{"compound": "orthorhombic V4Ta2O9", "space_group": "Pbcn", "method": "r²SCAN+U", "density [g/cm³]": 7.01, "energy above competing phases [meV/atom]": 7}
{"compound": "monoclinic In5CsTe8", "space_group": "P2", "system": "temperature: 300", "method": "r²SCAN+rVV10", "lattice thermal conductivity along c at 300 K by the Boltzmann equation in r2SCAN [W/(m K)]": 0.37}
{"compound": "Sr3SnI2", "space_group": "C2/m", "system": "temperature: 900, bands: hse06, carriers: electrons, doping: 19", "method": "strained cells' levels (r²SCAN, without spin-orbit coupling)", "electrons' deformation potential [eV]": 2.9}
{"compound": "Ta5W2Mo2B2", "space_group": "Cmmm", "system": "(150) surface", "method": "DFT-r2SCAN", "surface energy [J/m²]": 3.53}
{"compound": "orthorhombic Cu2LiO3", "space_group": "Pmmn", "method": "DFT-PBEsol", "resistivity at 300 K of a square wire 8 nm wide [μΩ cm]": 8.9}
{"compound": "rhombohedral Pt3Zn2O8", "space_group": "R-3m", "system": "temperature: 300", "method": "Boltzmann equation in PET-MAD, on a structure that the potential relaxed and DFT didn't", "share of the lattice thermal conductivity that is tunnelling between modes at 300 K by the Boltzmann equation in a learned potential [%]": 1.30, "share of the heat-carrying phonons' scattering that is by four-phonon collisions at 300 K by the Boltzmann equation in a learned potential [%]": 4.8, "free path beyond which half of the heat is carried at 300 K by the Boltzmann equation in a learned potential [nm]": 153.8, "lattice thermal conductivity along a at 300 K by the Boltzmann equation in a learned potential [W/(m K)]": 31.23, "lattice thermal conductivity along b at 300 K by the Boltzmann equation in a learned potential [W/(m K)]": 31.23, "lattice thermal conductivity along c at 300 K by the Boltzmann equation in a learned potential [W/(m K)]": 6.85}
{"compound": "tetragonal TiZr3Ba4O12(112)", "space_group": "I4mm", "method": "DFT-r2SCAN", "surface energy [J/m²]": 1.33}
{"compound": "tetragonal ordered Hg0.5Zn0.5Te", "space_group": "I-42d", "system": "start: r²SCAN, carriers: electrons", "method": "G₀W₀@r²SCAN", "electron mass by G0W0, in the lightest direction [mₑ]": 0.07, "electron mass by G0W0, in the heaviest direction [mₑ]": 0.07, "assured density-of-states mass of the electrons by G0W0 [mₑ]": 0.06, "complexity factor of the electrons by G0W0": 0.9, "assured complexity factor of the electrons by G0W0": 0.9}
{"compound": "rhombohedral Pd2SrGe", "space_group": "R-3m", "method": "DFT-r2SCAN", "phonon-limited resistivity at 300 K [μΩ cm]": 14.5}
{"compound": "orthorhombic Ni2CoHf2MgSb3", "space_group": "Pnma", "method": "DFT-r2SCAN", "shear modulus [GPa]": 44, "Young's modulus [GPa]": 116}
{"compound": "Y2Bi2O7", "space_group": "P21", "method": "DFT-r2SCAN", "electronic permittivity by r2SCAN": 5.10}
{"compound": "rhombohedral Sn3Co4LaSb9", "space_group": "R3", "method": "r²SCAN's bands fitted to HSE06's (with spin-orbit coupling)", "band gap of the bands used, in HSE06 with spin-orbit coupling [eV]": 0.39}
{"compound": "trigonal Ga2AuIr8Ta9Ge7", "space_group": "P3m1", "method": "DFT-HSE06", "computed band gap [eV]": 1.34}
{"compound": "rhombohedral GeAs2Te4", "space_group": "R-3m", "method": "r²SCAN+rVV10", "formation energy [eV per atom]": 0.00}
{"compound": "trigonal Ga3In2O6N", "space_group": "P3m1", "method": "DFT-r2SCAN", "formation energy [eV per atom]": -1.74}
{"compound": "BiSbAs2", "space_group": "Pmc21", "method": "r²SCAN+rVV10", "volume [Å³ per atom]": 27.8}